According to DFT (LDA), Hf₄InC₂Bi [No. 187] has a cell volume per atom of 17.0 Å3/atom. According to DFT-PBEsol, Sn4PbTe5 [I4/mmm] has a cell volume per atom of 31.6 Å3/atom.